Simulation summary

compound & space group & case & theory & result \\
\hline
orthorhombic Ta2O5 & Cmmm, no. 65 & germanium substitutional on oxygen (site 1 of 3), 1 in 20 & r2SCAN & lattice constant a 3.834 Å; lattice constant b 13.06 Å; lattice constant c 3.980 Å; mean distance from the doped site to its 2 nearest neighbours 1.899 Å; change in volume per atom 3.251 % \\
B2 VRu & Pm-3m & W substituting for V, 1 in 16 & PET-OMat-S (machine-learned potential) & substitution energy 0.93 eV \\
Pd4BiAs3 & Imm2 & - & HSE06 & density of states within about 0.2 eV of the Fermi level 0.339 states/eV per atom \\
rhombohedral AlGa3P2Sb2 & R3m, no. 160 & (11-20) surface plane, 8.2 Å film & r2SCAN & ionization energy 5.17 eV \\